Co4Al5Si (P-1), Ga substituting for Co (12-fold site), 1 in 12 | r²SCAN | density of electronic states g(E) within roughly 0.4 eV on either side of the Fermi level: 0.536 states/eV per atom
Heusler-type Mn₃Si, Ir incorporated on the Mn sublattice (next to 8 Mn), doped with 8.33% iridium | GGA-PBEsol (remark: doubtful) | density of electronic states g(E) within roughly 0.4 eV on either side of the Fermi level: 0.925 states/eV per atom | spin polarisation of the electronic states near the Fermi level: 51.72 % | total spin moment ms of the cell: 2.296 μ_B | maximum site-projected spin moment: 2.263 μ_B
Nb4ZnSi (P4/mcc), neutral Nb vacancy, 24-atom cell | r²SCAN+D3(BJ) | density of electronic states g(E) within roughly 0.4 eV on either side of the Fermi level: 0.694 states/eV per atom
rhombohedral ordered PdGa₀.₂₅Al₀.₇₅ (R3, no. 146), neutral Ga-site vacancy, 32 atoms per supercell | r²SCAN-L | density of electronic states g(E) within roughly 0.4 eV on either side of the Fermi level: 0.358 states/eV per atom
monoclinic Ga₄Ba₃Si₂ (C2/m, no. 12), neutral Ga-site vacancy (next to 1 Ga and 2 Si), 27 atoms per supercell | BEEF-vdW | density of electronic states g(E) within roughly 0.4 eV on either side of the Fermi level: 0.521 states/eV per atom
HfPd6In (P4/mmm), neutral In-on-Pd antisite (next to 4 In and 8 Pd), 32-atom cell | HSE06 | density of electronic states g(E) within roughly 0.4 eV on either side of the Fermi level: 0.151 states/eV per atom
tetragonal BiRh₄Mg₅ (P4/mmm, no. 123), Ni incorporated on the Rh sublattice (14-fold site), substituted fraction x = 1/16 | GGA-PBEsol | density of electronic states g(E) within roughly 0.4 eV on either side of the Fermi level: 0.543 states/eV per atom
trigonal HgRbCsF₆ (P3m1, no. 156) | r²SCAN | density of electronic states g(E) within roughly 0.4 eV on either side of the Fermi level: 0.602 states/eV per atom